KAgFe2Br8 (P-3)
functional: r²SCAN+U+rVV10
V/N: 31 Å3/atom

SrCo2B2 (I4/mmm)
functional: DFT-r2SCAN
E_form: -0.3 eV atom⁻¹

C3H16As2N2O8 (C2/c)
functional: DFT-HSE06
calculated energy gap: 6.5 eV

YIn2Al (P4/mmm)
functional: DFT-r2SCAN
Vzz(Al): 2.39 ×10²¹ V/m²
Al-site field-gradient asymmetry parameter: 0.00
size of the Al NMR quadrupolar coupling CQ: 8.49 MHz
Al NQR frequency ν_NQR (highest line): 2.55 MHz

NbVSe4 (P-6m2)
functional: r²SCAN+rVV10
CIE L*: 65
a* coordinate in CIELAB color space: 4
CIE b*: -3
CIELAB chroma: 5

Y3FeAl3Si2 (P-62m)
functional: DFT-r2SCAN
closest Fe–Al contact distance: 2.62 Å
closest Al–Si contact distance: 2.73 Å
closest Y–Fe contact distance: 2.84 Å

ordered Zr0.5Ti0.5B2 (P6/mmm)
functional: DFT-r2SCAN
E_form: -1.1 eV atom⁻¹

C14H10ClN3S (P-1)
functional: r²SCAN+rVV10
V/N: 11 Å3/atom